When the (110) surface of body-centered cubic K (11.1 Å film) is calculated with DFT-PBE, the surface energy is 0.10 J m⁻². In the lab, K (bcc, Im-3m) shows a mean surface energy of 0.149 J/m².
When the (11-20) surface of WTaN2 (P-6m2) (5.8 Å film) is calculated with DFT-PBEsol, the surface energy is 2.54 J m⁻².
We ran PET-OMat-S (machine-learned potential) on the (010) surface of FeB-type TiSi (5.5 Å film) and found that its surface energy is 1.86 J m⁻².
When the (001) surface of NiB (Cmcm) (10.4 Å film) is calculated with DFT-PBE (remark: doubtful: it includes the strain energy of another functional's geometry), the surface energy is 2.44 J m⁻².
When the (11-20) surface of Hg4CdTe5 (R3m) (4.6 Å film) is calculated with DFT-PBEsol, the surface energy is 0.16 J m⁻².
We ran DFT-r2SCAN on the (110) surface of NbTiSi4 (F222) (6.2 Å film) and found that its surface energy is 2.49 J m⁻².
We ran PET-MAD-S 1.6 (machine-learned potential) on the (010) surface of NbTa2Te6 (C2/m) (5.4 Å film) and found that its surface energy is 0.56 J m⁻².
When the (11-20) surface of InAg3 (P-6m2) (9.2 Å film) is calculated with LDA (VWN) (remark: doubtful: it includes the strain energy of another functional's geometry), the surface energy is 0.84 J m⁻².
We ran r2SCAN+D3(BJ)-ATM on the (110) surface of WGeSi (I4mm) (7.0 Å film) and found that its surface energy is 2.36 J m⁻².
When the (10-10) surface of Na2MgPb (P63/mmc) (17.8 Å film) is calculated with DFT-PBE, the surface energy is 0.59 J m⁻².
We ran DFT-PBE on the (111) surface of TeS3 (Im-3m) (9.6 Å film) and found that its surface energy is -0.22 J m⁻².
When the (100) surface of Al3AgLa (I4mm) (6.6 Å film) is calculated with DFT (LDA) (remark: doubtful: it includes the strain energy of another functional's geometry), the surface energy is 1.36 J m⁻².